Calculated properties

Compound & Symmetry & System & Functional & Remark & Result \\
\hline
hcp copper & P6$_{3}$/mmc & (11-20) in-plane biaxial strain of +1% & DFT-PBEsol & doubtful & strain normal to the (11-20) plane -0.812 % \\
Tl$_{2}$As$_{2}$HfS$_{6}$ & P-3 & - & PET-MAD-S 1.6 (machine-learned potential) & - & lowest optical phonon at the zone centre (negative if imaginary) 35.32 cm⁻¹ \\